DFT results

Q: What does r²SCAN+rVV10 on rescaled r²SCAN geometries give for the V_C–O complex in Ti<sub>2</sub>AlC (P6<sub>3</sub>/mmc, hexagonal) (remark: not checked against measurements)?
A: The common logarithm of the vacancy content per matrix atom that puts half of the O in O–vacancy complexes at 100 °C is -41.1, the common logarithm of the vacancy content per matrix atom that puts half of the O in O–vacancy complexes at 400 °C is -23.0 and the common logarithm of the vacancy content per matrix atom that puts half of the O in O–vacancy complexes at 800 °C is -14.6.

Task: estimate the r²SCAN+rVV10 on rescaled r²SCAN geometries result for the V_Ta–O complex in TaN (P-62m, hexagonal) (energetically most favorable Ta site) (remark: not checked against measurements).
Answer: common logarithm of the vacancy content per matrix atom that puts half of the O in O–vacancy complexes at 100 °C -4.1, common logarithm of the vacancy content per matrix atom that puts half of the O in O–vacancy complexes at 400 °C -2.7 and common logarithm of the vacancy content per matrix atom that puts half of the O in O–vacancy complexes at 800 °C -2.0

Q: What does RPBE on rescaled r²SCAN geometries give for the V_Ir–O complex in IrAl (Pm-3m, cubic) (remark: not checked against measurements; the real crystal is probably full of vacancies, unlike this ideal one)?
A: The common logarithm of the vacancy content per matrix atom that puts half of the O in O–vacancy complexes at 100 °C is -34.0, the common logarithm of the vacancy content per matrix atom that puts half of the O in O–vacancy complexes at 400 °C is -19.0 and the common logarithm of the vacancy content per matrix atom that puts half of the O in O–vacancy complexes at 800 °C is -12.1.

Q: What does RPBE on rescaled r²SCAN geometries give for the V_Al–O complex in Al<sub>3</sub>Sc (Pm-3m, cubic) (remark: not checked against measurements)?
A: The common logarithm of the vacancy content per matrix atom that puts half of the O in O–vacancy complexes at 100 °C is -5.1, the common logarithm of the vacancy content per matrix atom that puts half of the O in O–vacancy complexes at 400 °C is -3.1 and the common logarithm of the vacancy content per matrix atom that puts half of the O in O–vacancy complexes at 800 °C is -2.2.

Task: estimate the r²SCAN+rVV10 on rescaled r²SCAN geometries result for the V_Ru–O complex in Ru<sub>2</sub>Al<sub>3</sub> (I4/mmm, tetragonal) (remark: not checked against measurements).
Answer: common logarithm of the vacancy content per matrix atom that puts half of the O in O–vacancy complexes at 100 °C -36.9, common logarithm of the vacancy content per matrix atom that puts half of the O in O–vacancy complexes at 400 °C -20.5 and common logarithm of the vacancy content per matrix atom that puts half of the O in O–vacancy complexes at 800 °C -12.9

Q: What does r2SCAN give for O trapped at a vacancy of Si in RuSi (Pm-3m) (remark: not checked against measurements)?
A: The common logarithm of the vacancy content per matrix atom that puts half of the O in O–vacancy complexes at 100 °C is -14.5, the common logarithm of the vacancy content per matrix atom that puts half of the O in O–vacancy complexes at 400 °C is -8.0 and the common logarithm of the vacancy content per matrix atom that puts half of the O in O–vacancy complexes at 800 °C is -5.0.

Q: What does r²SCAN+rVV10 on rescaled r²SCAN geometries give for O trapped at a vacancy in W (Pm-3n) (the lowest of the inequivalent W sites) (remark: not checked against measurements)?
A: The common logarithm of the vacancy content per matrix atom that puts half of the O in O–vacancy complexes at 100 °C is -24.6, the common logarithm of the vacancy content per matrix atom that puts half of the O in O–vacancy complexes at 400 °C is -13.8 and the common logarithm of the vacancy content per matrix atom that puts half of the O in O–vacancy complexes at 800 °C is -8.9.